{"formula": "BaO3", "sg": "Aea2", "xc": "r2SCAN", "net spin moment [μB/atom]": 0.00}
{"formula": "SrCa3Cu4N4", "sg": "P-4m2", "xc": "r2SCAN", "net spin moment [μB/atom]": 0.00}
{"formula": "rhombohedral Pt2Bi3", "sg": "No. 167", "xc": "r2SCAN", "net spin moment [μB/atom]": 0.00}
{"formula": "Ta7V7WPoO40", "sg": "Cm", "xc": "r²SCANh", "net spin moment [μB/atom]": 0.00}
{"formula": "FePd3In", "sg": "Cmmm", "xc": "r2SCAN", "remark": "the magnetic order is undecided", "net spin moment [μB/atom]": 0.77}
{"formula": "hexagonal lithium nitride (Li3N)", "sg": "No. 176", "xc": "r2SCAN", "net spin moment [μB/atom]": 0.00}
{"formula": "orthorhombic Cs3YAs2", "sg": "No. 72", "xc": "r2SCAN", "net spin moment [μB/atom]": 0.00}
{"formula": "triclinic KIn3CrMo11S12", "sg": "No. 1", "xc": "r²SCAN+rVV10", "net spin moment [μB/atom]": 0.00}
{"formula": "tetragonal gadolinium pyrogermanate (Gd2Ge2O7)", "sg": "No. 92", "xc": "HSE06", "remark": "the magnetic order is undecided", "net spin moment [μB/atom]": 0.00}
{"formula": "orthorhombic TlO(OH)", "sg": "No. 31", "xc": "r²SCAN+rVV10", "net spin moment [μB/atom]": 0.00}
{"formula": "monoclinic Ba23YBiTh7S56", "sg": "No. 8", "xc": "r²SCAN+rVV10", "net spin moment [μB/atom]": 0.00}
{"formula": "tetragonal Th11O12Te10", "sg": "No. 139", "xc": "r²SCAN+rVV10", "net spin moment [μB/atom]": 0.00}